Calculated properties

crystal  space group  method  remark  result
SeO₂ (selenious anhydride)  No. 15  optB88-vdW  doubtful: it relaxed to a cell whose proportions differ from the given one's by over 8%; without LO-TO splitting  highest phonon wavenumber at q = 0 (without LO–TO splitting) 693 cm⁻¹
Ca₂SrAs₂  No. 164  SevenNet-l3i5 (machine-learned potential)  -  B0 37 GPa